First-principles data

When Pb3CdSe4 (R-3m) is calculated with HSE06, the calculated band gap Eg is 0.82 eV.
When BaSrAl2Ga2O8 (P-3) is calculated with HSE06, the calculated band gap Eg is 5.41 eV.